DFT results

## amorphous Al₂O₃ surface bearing 7.2 OH groups per nm², WF6 adsorbed, supercell area of 1.11 nm²
r²SCAN+rVV10 results
remark: includes a surface proton's move; one patch of a glass that a learned potential made; the slab has a lower form
shortest distance from the molecule's W to the surface's O: 1.77 Å
shortest distance from the molecule's F to the surface's Al: 1.92 Å
shortest distance from the molecule's F to the surface's H: 1.41 Å
elongation of the molecule's most stretched W-F bond on adsorption: 14 %
net Bader charge of the adsorbed molecule: -0.68 e

## Cu₂O(100) with bridging OH at an areal density of 5.6/nm², standing in for copper's native oxide, WCl5 adsorbed, supercell area of 1.43 nm²
r²SCAN+rVV10 results
remark: a lower, reacted state exists; an electron probably moves on adsorption; includes a rearrangement of the surface
shortest distance from the molecule's W to the surface's O: 2.00 Å
shortest distance from the molecule's Cl to the surface's Cu: 2.35 Å
shortest distance from the molecule's Cl to the surface's H: 2.41 Å
elongation of the molecule's most stretched W-Cl bond on adsorption: 9 %
net Bader charge of the adsorbed molecule: -0.80 e